Relaxed structures from a DFT study of HI adsorbed on Al/Cu-terminated η2-CuAl(001) (axes b < c < a)

They can include metastable forms and reference structures, such as a clean host or a free molecule. Learned potentials proposed many of the starting structures, and made any amorphous part.

A slab (Al60Cu55HI), relaxed in rev-vdW-DF2 with the first 80 atoms held:
117
Lattice="11.861 0 0 -5.7262 10.3872 0 0 0 27.5" pbc="T T F"
Al 3.222 1.439 6
Cu 5.719 1.651 6.026
Al -0.295 3.516 6
Cu 2.202 3.728 6.026
Al 8.048 5.594 6
Cu -1.315 5.806 6.026
Al 4.531 7.671 6
Cu 7.028 7.883 6.026
Al 1.013 9.749 6
Cu 3.511 9.961 6.026
Al 8.217 1.863 6.053
Al 4.699 3.94 6.053
Al 1.182 6.018 6.053
Al -2.335 8.095 6.053
Al 6.008 10.173 6.053
Cu 1.074 1.818 7.314
Cu 9.417 3.895 7.314
Cu 5.9 5.973 7.314
Cu 2.382 8.05 7.314
Cu -1.135 10.128 7.314
Cu 10.333 1.429 7.399
Cu 6.815 3.507 7.399
Cu 3.298 5.584 7.399
Cu -0.219 7.662 7.399
Cu -3.737 9.739 7.399
Al 5.745 1.694 8.638
Al 2.228 3.772 8.638
Al -1.29 5.849 8.638
Al 7.054 7.926 8.638
Al 3.536 10.004 8.638
Al 2.954 0.985 8.86
Al -0.563 3.063 8.86
Al 7.78 5.14 8.86
Al 4.263 7.217 8.86
Al 0.745 9.295 8.86
Al 0.163 0.276 9.083
Al 8.507 2.353 9.083
Al 4.989 4.431 9.083
Al 1.472 6.508 9.083
Al -2.046 8.586 9.083
Cu 7.436 0.541 10.321
Cu 3.919 2.618 10.321
Cu 0.401 4.696 10.321
Cu -3.116 6.773 10.321
Cu 5.227 8.851 10.321
Cu 4.834 0.152 10.406
Cu 1.317 2.229 10.406
Cu -2.201 4.307 10.406
Cu 6.143 6.384 10.406
Cu 2.625 8.462 10.406
Al 9.552 0.107 11.668
Cu 0.189 0.319 11.694
Al 2.686 0.531 11.72
Al 6.035 2.185 11.668
Cu 8.532 2.397 11.694
Al -0.832 2.608 11.72
Al 2.517 4.262 11.668
Cu 5.015 4.474 11.694
Al 7.512 4.686 11.72
Al -1 6.34 11.668
Cu 1.497 6.551 11.694
Al 3.995 6.763 11.72
Al -4.518 8.417 11.668
Cu -2.02 8.629 11.694
Al 0.477 8.841 11.72
Cu 7.404 0.486 12.982
Cu 3.886 2.564 12.982
Cu 0.369 4.641 12.982
Cu -3.148 6.718 12.982
Cu 5.195 8.796 12.982
Cu 4.802 0.097 13.067
Cu 1.284 2.175 13.067
Cu -2.233 4.252 13.067
Cu 6.111 6.33 13.067
Cu 2.593 8.407 13.067
Al 0.214 0.362 14.305
Al 8.557 2.44 14.305
Al 5.04 4.517 14.305
Al 1.523 6.595 14.305
Al -1.995 8.672 14.305
Al 5.784 1.759 14.535
Al 2.264 3.833 14.536
Al -1.252 5.915 14.535
Al 7.094 7.991 14.537
Al 3.574 10.071 14.537
Al 2.989 1.034 14.757
Al -0.538 3.117 14.757
Al 7.81 5.194 14.759
Al 4.297 7.275 14.764
Al 0.778 9.348 14.759
Cu 10.257 1.294 16.077
Cu 6.737 3.371 16.077
Cu 3.219 5.451 16.067
Cu -0.3 7.527 16.077
Cu -3.818 9.608 16.077
Cu 7.699 0.988 16.188
Cu 4.173 3.062 16.171
Cu 0.667 5.132 16.171
Cu -2.852 7.22 16.188
Cu 5.488 9.291 16.186
Al 0.593 1.004 17.134
Al 8.941 3.083 17.12
Al 5.426 5.16 17.114
Al 1.898 7.243 17.115
Al -1.617 9.318 17.12
Cu 3.048 1.156 17.267
Al 5.516 1.323 17.314
Cu -0.46 3.227 17.267
Cu 7.883 5.304 17.267
Al -1.504 5.469 17.315
Cu 4.356 7.376 17.282
Al 6.831 7.547 17.319
Cu 0.84 9.464 17.267
Al 3.312 9.625 17.32
Al 2.012 3.406 17.355
I 3.055 5.177 19.974
H 2.619 4.434 21.396

A slab (Al60Cu55HI), relaxed in rev-vdW-DF2 with the first 80 atoms held:
117
Lattice="11.861 0 0 -5.7262 10.3872 0 0 0 27.5" pbc="T T F"
Al 3.222 1.439 6
Cu 5.719 1.651 6.026
Al -0.295 3.516 6
Cu 2.202 3.728 6.026
Al 8.048 5.594 6
Cu -1.315 5.806 6.026
Al 4.531 7.671 6
Cu 7.028 7.883 6.026
Al 1.013 9.749 6
Cu 3.511 9.961 6.026
Al 8.217 1.863 6.053
Al 4.699 3.94 6.053
Al 1.182 6.018 6.053
Al -2.335 8.095 6.053
Al 6.008 10.173 6.053
Cu 1.074 1.818 7.314
Cu 9.417 3.895 7.314
Cu 5.9 5.973 7.314
Cu 2.382 8.05 7.314
Cu -1.135 10.128 7.314
Cu 10.333 1.429 7.399
Cu 6.815 3.507 7.399
Cu 3.298 5.584 7.399
Cu -0.219 7.662 7.399
Cu -3.737 9.739 7.399
Al 5.745 1.694 8.638
Al 2.228 3.772 8.638
Al -1.29 5.849 8.638
Al 7.054 7.926 8.638
Al 3.536 10.004 8.638
Al 2.954 0.985 8.86
Al -0.563 3.063 8.86
Al 7.78 5.14 8.86
Al 4.263 7.217 8.86
Al 0.745 9.295 8.86
Al 0.163 0.276 9.083
Al 8.507 2.353 9.083
Al 4.989 4.431 9.083
Al 1.472 6.508 9.083
Al -2.046 8.586 9.083
Cu 7.436 0.541 10.321
Cu 3.919 2.618 10.321
Cu 0.401 4.696 10.321
Cu -3.116 6.773 10.321
Cu 5.227 8.851 10.321
Cu 4.834 0.152 10.406
Cu 1.317 2.229 10.406
Cu -2.201 4.307 10.406
Cu 6.143 6.384 10.406
Cu 2.625 8.462 10.406
Al 9.552 0.107 11.668
Cu 0.189 0.319 11.694
Al 2.686 0.531 11.72
Al 6.035 2.185 11.668
Cu 8.532 2.397 11.694
Al -0.832 2.608 11.72
Al 2.517 4.262 11.668
Cu 5.015 4.474 11.694
Al 7.512 4.686 11.72
Al -1 6.34 11.668
Cu 1.497 6.551 11.694
Al 3.995 6.763 11.72
Al -4.518 8.417 11.668
Cu -2.02 8.629 11.694
Al 0.477 8.841 11.72
Cu 7.404 0.486 12.982
Cu 3.886 2.564 12.982
Cu 0.369 4.641 12.982
Cu -3.148 6.718 12.982
Cu 5.195 8.796 12.982
Cu 4.802 0.097 13.067
Cu 1.284 2.175 13.067
Cu -2.233 4.252 13.067
Cu 6.111 6.33 13.067
Cu 2.593 8.407 13.067
Al 0.214 0.362 14.305
Al 8.557 2.44 14.305
Al 5.04 4.517 14.305
Al 1.523 6.595 14.305
Al -1.995 8.672 14.305
Al 5.786 1.757 14.54
Al 2.263 3.832 14.52
Al -1.218 5.882 14.526
Al 7.074 8.006 14.53
Al 3.58 10.076 14.538
Al 4.264 7.273 14.741
Al 0.78 9.353 14.725
Al 2.982 1.016 14.769
Al -0.516 3.105 14.761
Al 7.776 5.194 14.775
Cu 3.199 5.431 16.043
Cu -2.856 7.144 15.983
Cu -0.295 7.544 15.983
Cu 10.252 1.305 16.089
Cu 6.742 3.364 16.096
Cu -3.785 9.539 16.146
Cu 7.707 0.987 16.19
Cu 4.174 3.016 16.171
Cu 0.651 5.148 16.206
Cu 5.503 9.293 16.215
Al 0.595 0.996 17.117
Al 5.378 5.125 17.09
Al 1.89 7.216 17.102
Al 8.953 3.112 17.161
Cu 4.368 7.348 17.232
Cu 0.838 9.431 17.213
Cu 3.055 1.078 17.282
Al 5.489 1.23 17.282
Cu -0.469 3.256 17.274
Al 2.008 3.369 17.293
Cu 7.888 5.303 17.312
Al 6.841 7.513 17.325
Al 3.308 9.593 17.302
Al -1.656 9.105 17.399
Al -1.463 5.603 17.472
H 7.572 6.411 18.518
I -1.455 7.408 19.662

A slab (Al60Cu55HI), relaxed in rev-vdW-DF2 with the first 80 atoms held:
117
Lattice="11.861 0 0 -5.7262 10.3872 0 0 0 27.5" pbc="T T F"
Al 3.222 1.439 6
Cu 5.719 1.651 6.026
Al -0.295 3.516 6
Cu 2.202 3.728 6.026
Al 8.048 5.594 6
Cu -1.315 5.806 6.026
Al 4.531 7.671 6
Cu 7.028 7.883 6.026
Al 1.013 9.749 6
Cu 3.511 9.961 6.026
Al 8.217 1.863 6.053
Al 4.699 3.94 6.053
Al 1.182 6.018 6.053
Al -2.335 8.095 6.053
Al 6.008 10.173 6.053
Cu 1.074 1.818 7.314
Cu 9.417 3.895 7.314
Cu 5.9 5.973 7.314
Cu 2.382 8.05 7.314
Cu -1.135 10.128 7.314
Cu 10.333 1.429 7.399
Cu 6.815 3.507 7.399
Cu 3.298 5.584 7.399
Cu -0.219 7.662 7.399
Cu -3.737 9.739 7.399
Al 5.745 1.694 8.638
Al 2.228 3.772 8.638
Al -1.29 5.849 8.638
Al 7.054 7.926 8.638
Al 3.536 10.004 8.638
Al 2.954 0.985 8.86
Al -0.563 3.063 8.86
Al 7.78 5.14 8.86
Al 4.263 7.217 8.86
Al 0.745 9.295 8.86
Al 0.163 0.276 9.083
Al 8.507 2.353 9.083
Al 4.989 4.431 9.083
Al 1.472 6.508 9.083
Al -2.046 8.586 9.083
Cu 7.436 0.541 10.321
Cu 3.919 2.618 10.321
Cu 0.401 4.696 10.321
Cu -3.116 6.773 10.321
Cu 5.227 8.851 10.321
Cu 4.834 0.152 10.406
Cu 1.317 2.229 10.406
Cu -2.201 4.307 10.406
Cu 6.143 6.384 10.406
Cu 2.625 8.462 10.406
Al 9.552 0.107 11.668
Cu 0.189 0.319 11.694
Al 2.686 0.531 11.72
Al 6.035 2.185 11.668
Cu 8.532 2.397 11.694
Al -0.832 2.608 11.72
Al 2.517 4.262 11.668
Cu 5.015 4.474 11.694
Al 7.512 4.686 11.72
Al -1 6.34 11.668
Cu 1.497 6.551 11.694
Al 3.995 6.763 11.72
Al -4.518 8.417 11.668
Cu -2.02 8.629 11.694
Al 0.477 8.841 11.72
Cu 7.404 0.486 12.982
Cu 3.886 2.564 12.982
Cu 0.369 4.641 12.982
Cu -3.148 6.718 12.982
Cu 5.195 8.796 12.982
Cu 4.802 0.097 13.067
Cu 1.284 2.175 13.067
Cu -2.233 4.252 13.067
Cu 6.111 6.33 13.067
Cu 2.593 8.407 13.067
Al 0.214 0.362 14.305
Al 8.557 2.44 14.305
Al 5.04 4.517 14.305
Al 1.523 6.595 14.305
Al -1.995 8.672 14.305
Al 5.785 1.76 14.531
Al 2.263 3.832 14.541
Al -1.251 5.916 14.531
Al 7.098 7.993 14.527
Al 3.573 10.075 14.527
Al 2.988 1.035 14.754
Al -0.536 3.117 14.754
Al 7.812 5.191 14.758
Al 4.295 7.272 14.769
Al 0.775 9.347 14.759
Cu 10.265 1.287 16.069
Cu 6.734 3.368 16.074
Cu 3.218 5.449 16.079
Cu -0.301 7.524 16.074
Cu 5.481 9.28 16.15
Cu -3.829 9.611 16.069
Cu 7.697 0.983 16.186
Cu 4.174 3.06 16.182
Cu 0.664 5.132 16.182
Cu -2.855 7.215 16.185
Al 8.937 3.065 17.122
Al 5.415 5.151 17.127
Al 1.896 7.229 17.127
Al -1.631 9.307 17.122
Al 0.563 0.954 17.241
Cu 3.04 1.142 17.261
Al 5.512 1.308 17.306
Cu -0.468 3.214 17.261
Al 1.99 3.369 17.313
Cu 7.877 5.293 17.264
Al -1.515 5.459 17.306
Cu 4.36 7.383 17.291
Al 6.829 7.535 17.297
Cu 0.832 9.454 17.265
Al 3.301 9.618 17.296
I 5.933 10.047 19.951
H 0.43 0.737 21.049
